DFT results

We ran PBEsol on r²SCAN geometries on Rh migration by the vacancy mechanism in MoP (space group P-6m2) (on Mo's site, paired with a vacancy of Mo) (remark: the same calculation in r2SCAN missed its lab check) and found that its extrinsic diffusion activation energy (fixed vacancy concentration) is 3.73 eV. When vacancy-mediated migration of manganese in V2N (space group P-31m) (on V's site, paired with a vacancy of V) is calculated with DFT-r2SCAN (remark: this method missed its lab check), the extrinsic diffusion activation energy (fixed vacancy concentration) is 2.33 eV. We ran DFT-r2SCAN on vacancy-mediated migration of titanium in ZrC (space group Fm-3m) (on Zr's site, paired with a vacancy of Zr) (remark: this method missed its lab check; a lower path may be missing) and found that its extrinsic diffusion activation energy (fixed vacancy concentration) is 4.72 eV. When vacancy-mediated migration of antimony in Ti2AlN (space group P63/mmc) (on Al's site, paired with a vacancy of Al) is calculated with optB86b-vdW on r²SCAN geometries (remark: the same calculation in r2SCAN missed its lab check), the extrinsic diffusion activation energy (fixed vacancy concentration) is 0.37 eV. We ran optB86b-vdW on r²SCAN geometries on vacancy-mediated migration of germanium in Ni2Si (space group Pnma) (on Ni's site, paired with a vacancy of Ni, axes b < a < c) (remark: the same calculation in r2SCAN missed its lab check) and found that its extrinsic diffusion activation energy (fixed vacancy concentration) is 0.80 eV. We ran RPBE on r²SCAN geometries on vacancy-mediated migration of platinum in ZrSi2 (space group Cmcm) (on Zr's site, paired with a vacancy of Zr, axes c < a < b) (remark: the same calculation in r2SCAN missed its lab check) and found that its extrinsic diffusion activation energy (fixed vacancy concentration) is 3.20 eV. We ran DFT-r2SCAN on vacancy-mediated migration of indium in MoSi2 (space group I4/mmm) (on Si's site, paired with a vacancy of Si) (remark: this method missed its lab check; may not be converged with the cell's size) and found that its extrinsic diffusion activation energy (fixed vacancy concentration) is 0.64 eV. We ran PBEsol on r²SCAN geometries on vacancy-mediated migration of germanium in Ti3SiC2 (space group P63/mmc) (on Si's site, paired with a vacancy of Si) (remark: the same calculation in r2SCAN missed its lab check) and found that its extrinsic diffusion activation energy (fixed vacancy concentration) is 0.76 eV. We ran DFT-r2SCAN on vacancy-mediated migration of tungsten in Ni2Al3 (space group P-3m1) (on Al's site, paired with a vacancy of Al) (remark: this method missed its lab check) and found that its extrinsic diffusion activation energy (fixed vacancy concentration) is 0.95 eV. When Rh migration by the vacancy mechanism in ZrB2 (space group P6/mmm) (on Zr's site, paired with a vacancy of Zr) is calculated with optB86b-vdW on r²SCAN geometries (remark: the same calculation in r2SCAN missed its lab check; may not be converged with the cell's size), the extrinsic diffusion activation energy (fixed vacancy concentration) is 4.19 eV. We ran DFT-r2SCAN on vacancy-mediated migration of platinum in NiSi (space group Pnma) (starting from Pt on Si's site and a vacancy of Si, whose lowest pair has Pt moved to Ni's site, axes b < a < c) (remark: this method missed its lab check; may not be converged with the cell's size) and found that its extrinsic diffusion activation energy (fixed vacancy concentration) is 1.04 eV. We ran DFT-r2SCAN on Sn migration by the vacancy mechanism in Mo3Al (space group Pm-3n) (on Mo's site, paired with a vacancy of Mo) (remark: this method missed its lab check; an upper bound) and found that its extrinsic diffusion activation energy (fixed vacancy concentration) is 2.50 eV.